formula & system & functional & remark & result \\
\hline
indium gallium oxide (amorphous, 1 In per 2 Ga) & Ga atom (with a share of the trapped electrons; neighbours O at 1.89, 1.92 and 1.94 Å; nearest metal Ga at 2.72 Å; 1.59 Å from the defect) at an O vacancy (charge 0; the missing O was bonded to 1 In and 2 Ga; nearest metals Ga at 1.6 Å, Ga at 1.7 Å, In at 2.2 Å, In at 3.3 Å and Ga at 3.5 Å) & DFT (r2SCAN) & such values missed their lab check; a learned potential made the glass & ⁷¹Ga quadrupolar coupling constant C_Q -18.4 MHz; electric field gradient asymmetry parameter 0.84 \\
CoCp(CO)2 adsorbed on hydroxylated monoclinic ZrO2(-111), with 4.5 bridging OH per nm² & molecular adsorbate, areal density 0.75 nm⁻² & RPBE-D3//r2SCAN+rVV10 & not checked against measurements & adsorption energy, defined as E(adsorbate/surface) − E(surface) − E(free adsorbate) -0.69 eV \\
nitrogen incorporated in place of oxygen in an amorphous oxide of In, Ga and Zn in the atomic ratio 2:3:1 & charge -1, as a nitride ion, with N bonded to Ga at 1.83 Å, Ga at 1.84 Å, In at 2.09 Å & DFT (r2SCAN) & a learned potential made the glass & highest harmonic frequency from a partial Hessian of the defect atoms only 809 cm^-1; atoms-in-molecules (AIM) charge on that nitrogen atom -1.57 e \\
InGaZnO4 with an amorphous structure & Ga atom (bonded to 4 O; 3.73 Å from the defect) at an O vacancy holding one H (charge +1; as H on metal; the missing O was bonded to 2 In, 1 Ga and 1 Zn; nearest metals Ga at 1.7 Å, In at 2.4 Å, Zn at 2.6 Å, In at 2.8 Å and Zn at 3.2 Å) & DFT (r2SCAN) & not checked against measurements; a learned potential made the glass; without the cell's charged background, about 0.2 eV higher per unit of positive charge; with the core hole its sign may differ & ΔE_B(Ga 1s, initial state) with respect to the pristine-film Ga average -0.26 eV; initial-state Ga 1s core-level binding energy shift relative to the same atom in the defect-free structure 0.00 eV \\